DFT results

Task: estimate the HSE06 hybrid DFT result for a Ta3Mo(010) slab in Immm (6.9 Å thick) (remark: doubtful).
Answer: DOS within ~0.2 eV of E_F 0.916 states/eV per atom

Q: What does HSE12 give for a La2Ni2Sn(100) slab in P4/mbm (11.2 Å thick) (remark: doubtful)?
A: The workfunction is 2.3 eV.

Q: What does PET-OMat-S (machine-learned potential) give for La6IrCo in R-3?
A: The frequency of the lowest Γ-point optical mode (negative values denote imaginary frequencies) is 36.35 1/cm.

Q: What does SevenNet-l3i5 (machine-learned potential) give for lead substituting for aluminum (Pb_Al) in β′-TiNi2Al (site fraction 1/8)?
A: The ΔE_sub is 2.0 eV.

Task: estimate the r2SCAN+rVV10+SOC result for a neutral tellurium-site vacancy (V_Te) in TiPd9Te2 in P4/mmm (24-atom host supercell).
Answer: DOS within ~0.4 eV of E_F 0.770 states/eV per atom

Q: What does HSE06 hybrid DFT give for bismuth substituting for vanadium (Bi_V) in TiVO4 in Pmc21 (site fraction 1/4)?
A: The calculated max. energy gap near E_F is 2.938 eV, the calculated energy gap between occupied and unoccupied states is 2.938 eV, the M_tot per cell is 2 μB and the largest atomic spin magnetic moment is 0.784 μB.

Q: What does HSE06+D3 give for a 2D sheet of Ag2TeI6 in P-31m (2L)?
A: The ionization potential (IP) is 6.5 eV.

Q: What does HSE06 hybrid DFT give for a neutral tin-site vacancy (V_Sn) in Hf2SnSb3 in P-4m2 (24-atom supercell, elemental reference states) (remark: doubtful: it includes the strain energy of another functional's geometry)?
A: The energy of formation is -0.1 eV.